Simulation summary

| Formula | Symmetry | Case | Method | Remark | Eigenvalue of A(²⁹Si) closest to zero [MHz] | Middle principal silicon-29 HFC value by magnitude [MHz] | ²⁹Si HF tensor principal value Aii (largest in magnitude) [MHz] |
|---|---|---|---|---|---|---|---|
| diamond cubic Si | Fd-3m | Nb on Si's site, charge 0, spin 1/2, about D2d symmetry, nucleus: Si with 4 Si at 2.35 to 2.36 Å, 3.84 Å from the atom with the most spin, mean of 4 alike | DFT-HSE06 | the isotropic part lacks core polarization | -1.20 | -1.64 | -1.65 |
| 4H-SiC | - | complex of an interstitial O atom and Si-site As, 4H polytype, charge 0, spin 1/2, on the quasi-cubic site of Si, about C1 symmetry, nucleus: Si with 4 C at 1.88 to 1.89 Å, 2.73 Å from the atom with the most spin | DFT-HSE06 | this charge is never the stable one; probably depends on the cell's size; rough, as it's sensitive to the k-mesh; the isotropic part lacks core polarization | -24.3 | -24.5 | -29.9 |
| beta-Si3N4 | - | complex of a vacant N site and Si-site C, charge 0, spin 1/2, on the N site with 3 Si at a mean 1.73 Å, about Cs symmetry, nucleus: Si with 4 N at 1.73 to 1.74 Å, 5.17 Å from the atom with the most spin, mean of 2 alike | DFT-HSE06 | the isotropic part lacks core polarization | -5.08 | -5.17 | -6.22 |
| α-quartz SiO2 | - | complex of an interstitial F atom and Si-site Al, charge -1, spin 1/2, about C1 symmetry, nucleus: Si with 4 O at 1.63 to 1.70 Å and 1 F at 1.75 Å, 1.7 Å from the atom with the most spin | DFT-HSE06 | the isotropic part lacks core polarization | 26.7 | 30.3 | 30.6 |
| zinc-blende Si0.5Ge0.5 | - | interstitial Cu atom, an ordered alloy, charge 0, spin 1/2, about Td symmetry, nucleus: Si with 4 Ge at 2.40 Å, 7.21 Å from the atom with the most spin, mean of 4 alike | DFT-HSE06 | probably depends on the cell's size; rough, as it's sensitive to the k-mesh; the isotropic part lacks core polarization | -9.16 | -9.16 | -9.38 |